Within r2SCAN+rVV10, HgCN2 (#14) is found to have a shortest C nearest-neighbour distance of 1.187 Å and a distance from C to its farthest first-shell neighbor of 1.281 Å.
Sr2CAs2ClBr (#8) was studied in hybrid DFT (HSE06), where its shortest C nearest-neighbour distance equals 1.749 Å and its distance from C to its farthest first-shell neighbor equals 1.750 Å.
Zr3Ti6CN2 (#12) was studied in DFT (r2SCAN), where its shortest C nearest-neighbour distance equals 2.077 Å and its distance from C to its farthest first-shell neighbor equals 2.351 Å.